First-principles data

We ran r2SCAN+rVV10 on a surface Si atom (bonded to 3 N, and to F of the adsorbate; 1.5 Å below the adsorbate-free surface's top heavy atom) beside reacted MoF6 (split into F5H2MoN (with NH2 from the slab, with no bond to the surface) and F (on Si)) on NH2- and NH-covered beta-phase Si3N4(0001) (6.0 and 6.0 per nm², respectively) (areal coverage of 0.67 per square nanometer) (remark: other products may be lower) and found that its shortest bond length Si-N is 1.69 Å, its longest bond length Si-N is 1.71 Å and its bond length Si-F (to the adsorbate) is 1.60 Å.